Task: estimate the r2SCAN+rVV10//rev-vdW-DF2 result for Ir(cyclo[C(CH2)CHCHCHCH])/Ir(111) (remark: the same calculation in rev-vdW-DF2 missed its lab check).
Answer: formation energy relative to Ir(s), CH4(g) and H2(g) 6.42 eV

Task: estimate the r2SCAN+rVV10//rev-vdW-DF2 result for cyclo[C(CH2CH3)CH2CH2CHCH] adsorbed on Rh(111) (remark: the same calculation in rev-vdW-DF2 missed its lab check; the slab's lower magnetic state isn't used).
Answer: energy of formation from CH4(g) and H2(g) 4.99 eV

Task: estimate the optB88-vdW//rev-vdW-DF2 result for CCCO* on Ru(10-15) (remark: the same calculation in rev-vdW-DF2 missed its lab check).
Answer: energy of formation from CH4(g), H2O(g) and H2(g) 3.57 eV

Task: estimate the r2SCAN+rVV10//rev-vdW-DF2 result for COOH on Cp-precovered Mo(110) (2.3 Cp/nm²) (1.75 nm² cell) (remark: the same calculation in rev-vdW-DF2 missed its lab check on clean surfaces).
Answer: energy of formation from H2O(g), CH4(g) and H2(g) 0.57 eV